Computed values

We ran r²SCAN on PtPd₂Yb (space group P4/mmm) (biaxially strained by +1.6% in the (001) plane, cell otherwise fixed) and found that its first-shell Yb bond distance (max.) is 2.948 Å.
When YbLaH₂O₄ (space group Pm) ((100)-plane biaxial strain: -2.4%) is calculated with HSE06, the first-shell Yb bond distance (max.) is 2.405 Å and the strain component in the direction normal to (100) is 2.183 %.